| compound | space group | method | result |
|---|---|---|---|
| SmNiC₂ | Amm2 | r2SCAN | G-modulus 99.1 GPa; elastic modulus (E) 247 GPa; Poisson's ratio ν 0.24; mass density 7.59 g/cc; bulk modulus 154 GPa; universal anisotropy index (5G_V/GR + KV/KR − 6) 0.32 |
| WPdPt₂ | P4/mmm | r2SCAN | elastic modulus c11 407 GPa; elastic modulus c12 141 GPa; elastic modulus c13 202 GPa; elastic modulus c33 354 GPa; elastic modulus c44 110 GPa; elastic modulus c66 71.1 GPa |
| Rb₂(O₂)Br | C2/m | r2SCAN+rVV10 | bulk modulus B0 19 GPa |
| RbMnVI₆ | C2 | r2SCAN+U+rVV10 | V/N 41.1 Å^3/atom |